DFT results

1. Li₁₂Cl₉I₂Br in C2/m, monoclinic: MACE-MPA-0 (machine-learned potential) GH 14.76 GPa, E_Hill 37.69 GPa, highest Γ-point phonon frequency of the simulation cell 398.7 1/cm, energy relative to the composition-weighted average of Li₄Cl₃Br and Li₄Cl₃I in their R-3m forms 0.227 meV atom⁻¹